At the HSE06 level, F on O's site next to interstitial F in InGaZnO4 (P2/m) (Ga and Zn ordered in rows, charge +1, spin 1/2, on the O site with 2 Ga and 2 Zn at a mean 1.99 Å, about C1 symmetry, nucleus: Zn with 5 O at 1.96 to 2.13 Å, 2.13 Å from the atom with the most spin) (remark: the isotropic part lacks core polarization) shows a ⁶⁷Zn HFC tensor eigenvalue of least magnitude of -22.4 MHz, a ⁶⁷Zn principal hyperfine coupling constant (intermediate in magnitude) of -24.9 MHz and a largest-magnitude principal value of the ⁶⁷Zn hyperfine tensor of -26.4 MHz.

According to HSE06, a vacancy of Zn in wurtzite ZnO (P63mc) (charge -1, spin 1/2, about Cs symmetry, nucleus: Zn with 4 O at 1.96 to 1.99 Å, 3.55 Å from the atom with the most spin, mean of 2 alike) (remark: the isotropic part lacks core polarization) has a ⁶⁷Zn HFC tensor eigenvalue of least magnitude of -0.86 MHz, a ⁶⁷Zn principal hyperfine coupling constant (intermediate in magnitude) of -1.06 MHz and a largest-magnitude principal value of the ⁶⁷Zn hyperfine tensor of -1.12 MHz.